Computed values

- CaFe2Ge2 [C2/m]: r2SCAN meta-GGA d(log moment)/d(log volume) 0.83, bulk modulus −V(∂P/∂V) 81.4 GPa
- NiPtAg2 [P4mm]: r2SCAN meta-GGA d(log moment)/d(log volume) 0.89, bulk modulus −V(∂P/∂V) 148 GPa
- VWMoMn [F-43m]: r2SCAN meta-GGA d(log moment)/d(log volume) 3.70, bulk modulus −V(∂P/∂V) 171 GPa
- Ca3RuO6 [P21/c]: r2SCAN meta-GGA d(log moment)/d(log volume) 0.12, bulk modulus −V(∂P/∂V) 129 GPa